natisite-type Na$_{2}$TiGeO$_{5}$, neutral H interstitial defect, 36-atom cell, from the pure elements; vdW-DF (remark: doubtful: it includes the strain energy of another functional's geometry); defect formation energy: 2.28 eV
Ti$_{4}$Co$_{7}$Ge$_{3}$Si$_{3}$ (R3m, rhombohedral), Co-site Cu (12-fold site), 1 in 14; DFT-PBEsol; density of states within about 0.4 eV of the Fermi level: 0.725 states/eV per atom
LaRuFeSi2 (I-4m2), (100) surface, 8.2 Å film; MGGAC; density of states within about 0.2 eV of the Fermi level: 0.517 states/eV per atom; spin polarisation near the Fermi level: 1.28 %; largest spin moment on one atom: 2.668 μB
ZrNbTiGe$_{2}$ (Cmmm, orthorhombic); WC; calculated band gap: 0.00 eV